Computed values

We ran PBEsol on P substituting for Pb in tetragonal PbTiO3 (P4mm) (1 in 8) (remark: doubtful) and found that its substitutional energy is 1.10 eV.

When a Na dopant on a Ca site (Na$_\text{Ca}$) in SrCaSn$_{2}$O$_{6}$ (Pmn2$_{1}$, orthorhombic) (1 out of 4) is calculated with r²SCAN, the substitutional energy is 5.32 eV.

We ran r2SCAN+D4 on In substituting for Tl in KTlO2 (R-3m) (1 in 13) (remark: doubtful: it includes the strain energy of another functional's geometry) and found that its substitutional energy is -2.50 eV.

We ran LDA on a N dopant on a S site (N$_\text{S}$) in AuAg$_{2}$S$_{2}$ (I4/mmm, tetragonal) (1 out of 10) (remark: doubtful: it includes the strain energy of another functional's geometry) and found that its substitutional energy is 2.26 eV.